Simulation summary

With r2SCAN, we obtain for Pb6S5Se (C2/m, no. 12) (+1.6% [100] uniaxial strain) a calculated band gap of 0.56 eV.

Calculations on SiSn (Pnnm, no. 58) with r2SCAN yield a K0 of 64 GPa.

Calculations on the Ti-Au-In compound Ti3AuIn2 (P4/mmm, no. 123) (in the Sc3AuIn2 lattice) with LDA yield a D(E) averaged from about 0.2 eV below to about 0.2 eV above EF of 1.454 states/eV per atom and a maximum local spin moment of 0.000 μB.

With mBEEF, we obtain for LaAlS3 (R-3c) (remark: doubtful: the cells may differ in a second way, such as a distortion that only some of them made, so their differences needn't come from the stated change) a calculated band gap of 1.89 eV.